Calculated properties

[RPBE] HgMgSe2 [P3m1], P3m1-ordered, unlike-pair fraction 38% (remark: doubtful: it includes the strain energy of another functional's geometry): relative energy E_rel (reference: P63mc ordering) = -4.559 meV atom⁻¹
[MACE-MPA-0 (machine-learned potential)] C2InNb [P3m1], P3m1-ordered, unlike-pair fraction 25%: relative energy E_rel (reference: P63mc ordering) = 19.11 meV atom⁻¹
[DFT (PBEsol)] SSeZn2 [P3m1], P3m1-ordered, unlike-pair fraction 25% (remark: doubtful: it includes the strain energy of another functional's geometry): relative energy E_rel (reference: P63mc ordering) = -0.313 meV atom⁻¹
[DFT (PBEsol)] PbSiC2 [P3m1], P3m1 order with 12% unlike pairs (remark: doubtful: it includes the strain energy of another functional's geometry): relative energy E_rel (reference: P63mc ordering) = 39.53 meV atom⁻¹
[MACE-MPA-0+D3(BJ) (machine-learned potential)] MgO3Zn2 [P3m1], P3m1-ordered, unlike-pair fraction 33%: relative energy E_rel (reference: P63mc ordering) = -1.229 meV atom⁻¹
[PET-OMAD-S (machine-learned potential)] ZrSiC2 [P3m1], P3m1 order with 25% unlike pairs: relative energy E_rel (reference: P63mc ordering) = -46.59 meV atom⁻¹